DFT results

Formula & Space group & System & Method & Remark & Result \\
\hline
Ca2CoPtN & P4/mmm & - & PET-OMat-S (machine-learned potential) & - & lowest optical phonon frequency at Γ (imaginary shown as negative) 55.03 cm-1 \\
As$_{2}$GaIn$_{2}$P & I$\bar{4}$m2 & - & DFT (PBEsol) & - & lowest optical phonon frequency at Γ (imaginary shown as negative) 55.71 cm-1 \\
InAl2 & I4/mmm & - & HSE06 hybrid DFT & doubtful: it relaxed to a cell whose proportions differ from the given one's by over 8% & lowest optical phonon frequency at Γ (imaginary shown as negative) 57.42 cm-1 \\
NbTaW$_{4}$ & C2/m & - & PET-MAD-S 1.6 (machine-learned potential) & - & lowest optical phonon frequency at Γ (imaginary shown as negative) 118.7 cm-1 \\
Bi$_{2}$ClGdO$_{4}$ & P4/mmm & ε$_{biax}$ = -2% in the (001) plane & MACE-MPA-0 (machine-learned potential) & - & lowest optical phonon frequency at Γ (imaginary shown as negative) 57.68 cm-1 \\
CS$_{2}$ & P4$_{2}$/mnm & ε$_{biax}$ = +2.25% in the (001) plane & HSE06+D3 & - & lowest optical phonon frequency at Γ (imaginary shown as negative) 37.34 cm-1 \\
CClN & Imm2 & - & rVV10 & - & lowest optical phonon frequency at Γ (imaginary shown as negative) 101.3 cm-1 \\
Ag2GeO3 & Imm2 & - & MACE-MPA-0 (machine-learned potential) & - & lowest optical phonon frequency at Γ (imaginary shown as negative) -29.19 cm-1 \\
Pd$_{2}$RuSc$_{4}$Zn & R$\bar{3}$m & - & MACE-MPA-0 (machine-learned potential) & - & lowest optical phonon frequency at Γ (imaginary shown as negative) 80.40 cm-1 \\
Bi$_{4}$Mg$_{2}$Sr$_{3}$ & C2/m & - & MACE-MPA-0 (machine-learned potential) & - & lowest optical phonon frequency at Γ (imaginary shown as negative) 41.97 cm-1 \\
Bi$_{3}$InSTe$_{5}$ & Cm & - & rVV10 & - & lowest optical phonon frequency at Γ (imaginary shown as negative) 28.57 cm-1 \\
CoPd$_{4}$Pt$_{3}$ & C2/m & - & SevenNet-l3i5 (machine-learned potential) & - & lowest optical phonon frequency at Γ (imaginary shown as negative) 57.21 cm-1 \\
CuScAlSe2Te2 & C2 & - & PET-MAD-S 1.6 (machine-learned potential) & - & lowest optical phonon frequency at Γ (imaginary shown as negative) 45.17 cm-1 \\
LiRhSiZr & F$\bar{4}$3m & - & r2SCAN meta-GGA & - & lowest optical phonon frequency at Γ (imaginary shown as negative) 206.3 cm-1 \\
AlCd$_{2}$NaTe$_{4}$ & I$\bar{4}$2m & - & r2SCAN meta-GGA & - & lowest optical phonon frequency at Γ (imaginary shown as negative) 34.86 cm-1 \\
CdO$_{4}$Rb$_{2}$Ti & I$\bar{4}$ & - & r2SCAN+D3(BJ) & - & lowest optical phonon frequency at Γ (imaginary shown as negative) 68.37 cm-1; average high-frequency dielectric constant 3.222; zero-frequency electronic refractive index (directional average) 1.795; refractive index difference n$_{e}$ − n$_{o}$ -0.051 \\